Computed values

initially bare Cu(111), then modified (added O: 9.1 per nm²), recoil ejection of Cu from the surface, kick along the outward normal to the Cu atom, which has 6 Cu-Cu and 2 Cu-O bonds to the surface and lies 0.75 Å below the highest atom, 0.66 nm² cell at 0 K, one trajectory after a recoil of 7.825 eV; r²SCAN molecular dynamics (remark: may be off, as the trajectory didn't conserve energy well); surface-normal KE of Cu (t = 10.52 fs) 7.04 eV; surface-normal KE of Cu (t = 22.64 fs) 5.78 eV; surface-normal KE of Cu (t = 36.05 fs) 4.58 eV; surface-normal KE of Cu (t = 48.67 fs) 3.58 eV; surface-normal KE of Cu (t = 66.07 fs) 2.49 eV; surface-normal KE of Cu (t = 87.07 fs) 1.75 eV